DFT results

According to DFT-r2SCAN, orthorhombic Zr3GeO8 (space group Pmmm) has an effective mass of electrons of 0.39 m₀. According to DFT-PBEsol, hexagonal ordered Ge0.75Si0.25 (space group P-6m2) (uniaxially strained by +2% along [0001], zero transverse strain) has a strain energy per atom of 4.502 meV/atom and a stress along the uniaxial loading direction (positive for tension) of 3.283 GPa.